Simulation summary

r²SCAN+rVV10 run on clean Mo(110), surface Mo atom (bonded to 2 H and 10 Mo; level with the adsorbate-free surface's top heavy atom) beside the adsorbed product of the step H2 → H* + H* (H2 dissociates at a bond to H), surface coverage 0.89 nm⁻² (remark: the product may have lower forms) finished: bond length d(Mo-H) = 1.93 Å, shortest Mo–Mo bond = 2.66 Å, longest Mo–Mo bond length = 3.14 Å